Simulation summary

Calculations on pyrochlore Ti2Lu2O7 with DFT-r2SCAN yield a formation enthalpy of -3.65 eV atom⁻¹.

With DFT (LDA), we obtain for monoclinic Sn2Hf2S7Se in Pm, no. 6 a calculated gap between the highest occupied and lowest unoccupied levels of 0.000 eV.

With DFT-r2SCAN, we obtain for arsenic replacing germanium in orthorhombic Ru4Hf3Ge in Pmmm, no. 47 (1/4 substitution) a unit cell dimension a of 3.239 Å, a b-axis lattice constant of 4.450 Å, a unit-cell parameter c of 8.915 Å, a ⟨d⟩ from the doped site to its 14 NNs of 2.905 Å and a ΔV_atom/V_atom of 0.251 %.

With r2SCAN+D3(BJ)+SOC, we obtain for Se substituting for C (site 2 of 2) in Hf8C3N2 in C2/m (1 in 6) (remark: doubtful: it includes the strain energy of another functional's geometry) a substitutional energy of 2.71 eV.

With DFT-HSE06, we obtain for tetragonal ZnTl2SiTe4 (100) in I-42m, no. 121 (12.5 Å slab) a valence band maximum below the vacuum level of 5.81 eV.

With DFT-r2SCAN, we obtain for tetragonal Ga2CuAsTe2 (100) in I-4m2, no. 119 (8.3 Å slab) a valence band maximum below the vacuum level of 4.12 eV.

With DFT-HSE06, we obtain for orthorhombic AuLaSi in Cmcm, no. 63 a DOS near E_F (about ±0.4 eV) of 0.376 states/eV per atom.

Calculations on tetragonal Sn3FeCa (100) in I4mm, no. 107 (4.7 Å slab) with DFT-r2SCAN (remark: doubtful) yield an E_vac − E_F of 4.12 eV.

With HSE12, we obtain for trigonal SnInPt4Ba2 (10-10) in P-3m1, no. 164 (8.0 Å slab) an E_vac − E_F of 3.32 eV.

Calculations on Sb substituting for S in Na2Al2SSe3 in C2 (1 in 6) with DFT-HSE06 yield a calculated largest E_g near the Fermi energy of 1.574 eV, a calculated gap between the highest occupied and lowest unoccupied levels of 1.471 eV, a M_tot per cell of 1 μB and a highest spin moment of any atom of 0.506 μB.

Calculations on Ca2Au3Zn4Sn in P-4m2 with DFT-r2SCAN yield a unit cell dimension a of 4.296 Å and a unit-cell parameter c of 11.12 Å.

Calculations on orthorhombic PdSr3P4 in Immm, no. 71 with SevenNet-0 (machine-learned potential) yield a bulk elastic modulus of 57 GPa.

Calculations on a neutral silver antisite on the scandium site in cubic AgScCs2F6 in Fm-3m, no. 225 (relative to the pure elements, supercell of 40 atoms) with DFT-r2SCAN yield a formation enthalpy of 11.32 eV.

With DFT-r2SCAN, we obtain for Pb substituting for Si (next to 4 C) in Sn2Si3C2Ge3 in I-4m2 (1 in 15) a DOS near E_F (about ±0.4 eV) of 0.144 states/eV per atom.

Calculations on a (100) film of ZnAgHf (thickness ≈ 8 Å, indices referred to the ordered cell, Au substituted for the outermost Ag) with vdW-DF2 yield a DOS near E_F (about ±0.2 eV) of 0.826 states/eV per atom.

Calculations on the (100) surface of CaPtH4 in Immm (5.8 Å film) with PET-MAD-S 1.6 (machine-learned potential) yield an E_surf of 0.69 J m-2.